gas-phase reaction P(OMe)3 → PH(OMe)2 + HCHO by transition-state theory on ωB97M(2)//PBE0-D3(BJ) (remark: not checked against measurements) -> lg(k∞/s⁻¹) at T = 200 °C -18.0, lg(k∞/s⁻¹) at T = 300 °C -12.6, lg(k∞/s⁻¹) at T = 400 °C -8.8
H₂SO₄-mediated Al–N bond scission in the AlN model cluster Al(OH)₂(H₂O)-NHAl(OH)₂(H₂O) in water, route starting with metal binding of the new group, in 1 M pre-associated etchant with 3 extra explicit solvent waters by r2SCAN-D4/SMD//B3LYP-D4 (remark: this method missed its lab check; the metal has fewer neighbors than in many solids, so may react far more easily than its film; the metal may hold too few waters; ωB97M-V's barriers on metals are below measured ones; forms with a further bridge, which can be much lower, were left out) -> ΔG‡ at 25 °C (maximum rise in G from the reactants or any prior minimum) 87.6 kJ mol⁻¹, log10 k (Eyring, per bond, k in s⁻¹, 25 °C, 1 M preassociated etchant) -2.6
Pd at the Σ5 (210)[001] symmetric tilt grain boundary in bcc Mo, substituting for Mo 0.3 Å from the boundary plane, one solute atom per 0.89 nm² by r2SCAN (remark: this method missed its lab check) -> solute segregation energy, referenced to a substitutional site in bulk Mo (negative values favour segregation) -1.01 eV
amorphous multicomponent oxide with In, Ga and Zn cations in a mole ratio of 2:3:1, Zn atom (neighbours O at 1.95, 2.11, 2.15, 2.26 and 2.38 Å; H at 1.76 Å; nearest metal Ga at 3.08 Å; 1.76 Å from the defect) at interstitial H (charge 0; as H on metal; nearest metals Zn at 1.8 Å, Ga at 2.6 Å, Ga at 2.7 Å, Ga at 2.9 Å and Zn at 3.1 Å) by LAK on r2SCAN geometries (remark: a learned potential made the glass; the isotropic part lacks core polarization; this form is never the stable one in HSE06) -> ⁶⁷Zn isotropic hyperfine parameter A_iso 22.1 MHz, ⁶⁷Zn hyperfine coupling A_xx (smallest-magnitude principal value) 10.5 MHz, principal value of A(⁶⁷Zn) with the second-largest magnitude 16.6 MHz, largest-magnitude ⁶⁷Zn A-tensor principal component 39.4 MHz
AlNi₂Lu₂ (Immm, #71), r²SCAN geometry, a < b < c setting by HSE06 + Boltzmann transport with a constant mean free path (remark: not checked against measurements) -> transverse ordinary magnetoresistance Δρ/ρ_0 (three-axis mean, B × mean free path = 100 T·nm) 1.8 %, transverse ordinary magnetoresistance Δρ/ρ_0 (three-axis mean, B × mean free path = 1000 T·nm) 45 %, ordinary (orbital) longitudinal magnetoresistance averaged over three axes at a field–mean-free-path product of 100 T nm 0.83 %, ordinary (orbital) longitudinal magnetoresistance averaged over three axes at a field–mean-free-path product of 1000 T nm 19 %
the reaction COOH* → CO2* + H* on Si-terminated Mo5Si3(110) by harmonic transition-state theory on optB88-vdW//rev-vdW-DF2 (remark: the same calculation in rev-vdW-DF2 missed its lab check on barriers) -> log10(k_f/s⁻¹) at 200 °C 5.1, log10(k_f/s⁻¹) at 300 °C 6.4, log10(k_f/s⁻¹) at 400 °C 7.4, log10 of the backward rate constant in site⁻¹ s⁻¹ at 300 °C and unit coverages 2.7
C40 molybdenum disilicide, silver at an interstitial site (Agᵢ), chemical potentials referenced to the elemental phases by rev-vdW-DF2 with HSE06 band edges (remark: an unsure finite-size correction; a lower state may be missing; not checked against measurements) -> defect formation energy E^f for a mid-gap Fermi level 7.47 eV, thermodynamically stable charge state at E_F = E_VBM + E_g/2 1 e
polar orthorhombic zirconium oxide, tungsten substitutional on zirconium (W_Zr) by HSE06 (remark: spin-orbit coupling matters here, and is left out; less sure for a partly filled d or f shell; the host's gap may be too narrow) -> (2+/+) double donor level above the valence band 3.13 eV, (2+/+) double donor level below the conduction band 2.40 eV, (+/0) donor level above the valence band 3.47 eV, (+/0) donor level below the conduction band 2.06 eV, (0/−) acceptor level above the valence band 4.66 eV, (0/−) acceptor level below the conduction band 0.87 eV
amorphous InGaZnO4 of low density (4.75 g/cm³), O atom (bonded to 1 In and 2 Ga; 3.36 Å from the defect) at interstitial H (charge -1; as a hydroxyl; nearest metals Ga at 2.3 Å, In at 2.6 Å, Zn at 3.0 Å, Ga at 3.1 Å and In at 3.1 Å) by r2SCAN (remark: such values missed their lab check; a learned potential made the glass; metals trap two of the electrons, and in HSE06 such forms are almost never as stable as charge +1) -> ¹⁷O quadrupole coupling C_Q (eQV_zz/h) 5.34 MHz, asymmetry parameter of the nuclear quadrupole interaction 0.40
reaction Ru(Cp)* + H* → Ru* + CpH* on Ru(10-11) by harmonic transition-state theory on RPBE//rev-vdW-DF2 (remark: the path may rise further; only an estimate, as no saddle converged) -> log10 of the forward rate coefficient in s⁻¹ per surface site at 200 °C, for unit coverages of the reactants -17.8, log10 of the forward rate coefficient in s⁻¹ per surface site at 300 °C, for unit coverages of the reactants -12.7, log10 of the forward rate coefficient in s⁻¹ per surface site at 400 °C, for unit coverages of the reactants -9.1, log10 of the backward rate constant in site⁻¹ s⁻¹ at 300 °C and unit coverages -1.5
gas-phase dissociative ionization e⁻ + ZnH(OSiMe3) → ZnH⁺ + OSiMe3 + 2 e⁻ by PBE0-D3(BJ)//ωB97X-D3(BJ) (remark: not checked against measurements) -> thermochemical threshold at 0 K 12.31 eV
an antiparallel bilayer of SnSe2 midway between AbC AcB and AbC BaC stacking, sites lettered from the bottom, anions in capitals, doped by two symmetric gates, carriers at 300 K, atoms held fixed by r2SCAN+rVV10 (remark: not checked against measurements) -> electronic free energy relative to AbC AcB stacking with 3×10¹³ holes per cm² 19.64 meV per unit cell, electronic free energy relative to AbC AcB stacking with 1×10¹³ holes per cm² 19.69 meV per unit cell, electronic free energy relative to AbC AcB stacking with 0.3×10¹³ holes per cm² 19.64 meV per unit cell, electronic free energy relative to AbC AcB stacking with no carriers 19.60 meV per unit cell, electronic free energy relative to AbC AcB stacking with 0.3×10¹³ electrons per cm² 19.25 meV per unit cell, electronic free energy relative to AbC AcB stacking with 1×10¹³ electrons per cm² 18.55 meV per unit cell
Al on the Ni site at the coincidence interface between NiAl(110) and O-terminated α-quartz SiO₂(0001), interface area per antisite atom 1.74 nm², commensurate at 15:8 surface cells, 30° twist, SiO₂ strains 2.9% / 0.8% by PBEsol (remark: not checked against measurements; an idealized interface, with no sites tried inside the SiO2; the partner has distorted) -> E_seg at the most stable segregation site, relative to a substitutional site in bulk NiAl (negative if bound) -2.55 eV
amorphous hydrogenated silicon carbide (a-SiC:H) containing 42 at.% hydrogen (Si₄₀C₄₄H₆₀ model), one HCl molecule by transition-state theory on r2SCAN on r2SCAN+rVV10 geometries (remark: not checked against measurements; the glass is a bond-switching model; for the intact gas, which may also react with the glass; uncertain by an order of magnitude or more; a real film may be far more permeable; in some cells a lower path may be missing, or the gas reacts beyond the saddle) -> log10 of the permeability coefficient in mol/(m·s·Pa) at infinite dilution and 25 °C, median over 5 simulation cells -57.8, log10 of the permeability coefficient in mol/(m·s·Pa) at infinite dilution and 200 °C, median over 5 simulation cells -42.2, log10 of the permeability coefficient in mol/(m·s·Pa) at infinite dilution and 400 °C, median over 5 simulation cells -34.3
rutile stannic oxide (P4₂/mnm, #136), fluorine-zinc pair (F_O–Zn_Sn), charge -1, atom: F with 2 Sn at 2.10 to 2.13 Å, 1 Zn at 2.37 Å and 1 O at 2.67 Å, part of the defect by HSE06 ΔSCF on r2SCAN geometries (remark: such values missed their lab check, which had only other elements) -> F 1s binding energy minus that of fluorine substituting for oxygen in charge state +1 -1.30 eV
indium-doped Hf₀.₅Zr₀.₅O₂ in the polar Pca2_1 phase, In on 12.5% of cation sites with compensating V_O on 3.12% of O sites, zero stress, single Hf₁₄Zr₁₄In₄O₆₂ SQS, lowest-energy unconstrained switching path found, 32 f.u. reversed by PBEsol (remark: not checked against measurements) -> switching barrier E_b 22.0 meV per formula unit
amorphous multicomponent oxide with In, Ga and Zn cations in a mole ratio of 1:1:4, Zn atom (bonded to 4 O; 3.89 Å from the defect) at an O vacancy (charge +2; the missing O was bonded to 1 In, 1 Ga and 2 Zn; nearest metals Zn at 1.7 Å, Zn at 2.1 Å, Ga at 2.3 Å, In at 2.7 Å and Zn at 3.1 Å) by HSE06 on r2SCAN geometries (remark: such values missed their lab check; a learned potential made the glass) -> QCC C_Q for Zn-67 24.1 MHz
aqueous cleavage of the Si-O bond of Si(OH)2F-OSiH3 (a cluster model of SiO2) by water (helped by NH4⁺), plus 3 explicit H2O, etchant conc. 1 M, proceeding associatively by r2SCAN-D4/SMD//B3LYP-D4 (remark: this method missed its lab check) -> ΔG‡ at 25 °C (maximum rise in G from the reactants or any prior minimum) 54.6 kJ mol⁻¹, log10 of the per-bond transition state theory rate in s⁻¹ at 25 °C in 1 M etchant 3.2
gas-phase dissociative electron attachment e⁻ + PH(NMe2) → PH + NMe2⁻ by ωB97M-V//ωB97X-D3(BJ) (remark: not checked against measurements) -> thermochemical threshold at 0 K 2.53 eV
breaking of the Si–N linkage by the HF₂⁻ ion in water for hydrogen-rich nitride or polysilazane modeled as the SiH₂(NH₂)-NHSiH₃ cluster, plus 3 explicit H2O, etchant conc. 1 M, proceeding associatively by ωB97M-V/C-PCM//B3LYP-D4 (remark: this method missed its lab check) -> Gibbs free energy of the third intermediate (adduct) relative to the separated reactants at 25 °C 3.4 kJ mol⁻¹, ΔG_PC relative to isolated reactants (T = 25 °C) -36.3 kJ mol⁻¹
amorphous multicomponent oxide with In, Ga and Zn cations in a mole ratio of 4:2:3, Ga atom (bonded to 4 O at 1.81 to 1.90 Å), pristine, quenched model 1 by HSE06 on r2SCAN geometries (remark: such values missed their lab check; a learned potential made the glass; the sign means little, as η is near 1) -> ⁷¹Ga quadrupole coupling constant (C_Q) -8.6 MHz
Ru2Al3 (I4/mmm), randomly placed Ru vacancies, 3.0 per 100 lattice sites, or 8% of the Ru sites by PBEsol -> mass per unit volume 6.62 g/cm^3, volume change relative to the perfect crystal with the same number of lattice sites (uncertainty at least 0.5 percentage points) -0.3 %
Ge–H bond oxidation in GeH(GeH₃)₂-H (Ge cluster model) by aqueous HO₂⁻, 6 extra explicit waters, c(etchant) = 1 mol/L, oxidation in one step by ωB97M-V/C-PCM//B3LYP-D4 (remark: this method missed its lab check; probably too high, as this functional overestimates saddles with a long O-O bond) -> free energy of activation (ΔG‡) measured from the separate reactants for rupture of the Ge-H and O-O bonds to give new Ge-O and H-O bonds at 25 °C 149.2 kJ mol⁻¹
amorphous HfO₂ with 6.7 OH/nm², reaction O-H* + Hf(NMe2)4 → O-Hf(NMe2)3* + HNMe2 (Hf(NMe2)4 = tetrakis(dimethylamido)hafnium) at a full inhibitor layer of ethanol (bound by EtOH + OH* → C2H5O* + H2O; 5.9 per nm²), less one molecule per cell,, supercell area of 1.19 nm² by ωB97M-V//r2SCAN+rVV10 (remark: not checked against measurements; one patch of a glass that a learned potential made; the separated products may be too high) -> ΔE_rxn (separated reactants → separated products) -0.21 eV
ZnO (hexagonal, P63mc) with 2.78% H occupancy on the O site (1.2×10²¹ cm⁻³), neutral dopant in a 3m configuration, repeated periodically, cell clamped at the dopant-free r2SCAN lattice, SO coupling ignored by TASK on r2SCAN geometries (remark: not checked against measurements; another form is close in energy, and other methods may prefer it) -> dopant scattering strength for electrons 1.05 eV from the band edge at scattering vector 0.60 Å⁻¹, as rms matrix element times cell volume 160 eV Å³
the aqueous equilibrium [TaO(OH)3(H2O)2] + Br⁻ + H⁺ ⇌ [TaBr(OH)4(H2O)] + H2O by ωB97M-V/SMD//B3LYP-D4 with 12 explicit outer waters (remark: not checked against measurements, and ωB97M-V/SMD's mean absolute error on binding constants is 1.8 log units) -> logarithm of the equilibrium constant (log_10 K) at 25 °C -3.8, standard Gibbs free energy of reaction at 25 °C 22.0 kJ mol⁻¹
isolated neutral Cu–W atom pair, lowest-energy electronic solution found, vs. two non-interacting atoms by scalar-relativistic CCSD(T) (remark: not checked against measurements) -> potential energy of interaction with the atoms 0.35 Å apart 7597.5 eV, potential energy of interaction with the atoms 0.7 Å apart 736.9 eV, potential energy of interaction with the atoms 0.8 Å apart 413.2 eV, potential energy of interaction with the atoms 0.9 Å apart 241.8 eV
complex formation step NH₃ + [Ir(NH₃)₄(H₂O)₂]³⁺ ⇌ [Ir(NH₃)₅(H₂O)]³⁺ + H₂O in aqueous medium by ωB97M-V/SMD//B3LYP-D4 with 12 explicit outer waters plus a DLPNO-CCSD(T) correction found without them (remark: the same calculation in ωB97M-V/SMD missed its lab check; the method's mean absolute error on like measurements is 2.3 log units) -> log10 of the stability constant at 25 °C 11.6
MoAl₅ (R3̄c, #167), vacancies created by randomly removing Al atoms, defect-to-lattice-site ratio 6.2:100, corresponding to 8% of the aluminum positions by PBEsol (remark: many defects may have changed form on relaxing) -> density of states at the Fermi level 0.35 states/(eV atom)
clean Cu(111) surface, reaction Hf(NMe2)4 → Hf(NMe2)3* + NMe2* (Hf(NMe2)4 = tetrakis(dimethylamido)hafnium) at a full inhibitor layer of pyridine (bound by pyridine → C5H4N* + ½ H2; 4.7 per nm²), less one molecule per cell,, supercell area of 1.48 nm² by r2SCAN+rVV10 (remark: not checked against measurements; from a constrained structure, not a true saddle; the inhibitors move aside, over an unknown barrier) -> E_TS − E(separated reactants) 1.87 eV, barrier height measured from the adsorbed state 2.85 eV
gaseous InF3(py), name: trifluoro(pyridine)indium by ωB97M-V//ωB97X-D3(BJ) -> C 2p weight in the excess-electron MO of the relaxed anion 74 %, N 2p weight in the excess-electron MO of the relaxed anion 23 %, root-mean-square radius of the excess electron's orbital at the optimized anion geometry 2.0 angstrom
SiGe (space group F-43m) doped with 2.2×10²⁰ cm⁻³ Bi occupying 0.926% of the Ge sublattice, ordered alloy phase, periodic dopants in the neutral charge state, undoped r2SCAN lattice vectors, spin-orbit effects omitted by r2SCAN (remark: not checked against measurements) -> Fermi energy E_F above the conduction-band minimum (CBM) 0.104 eV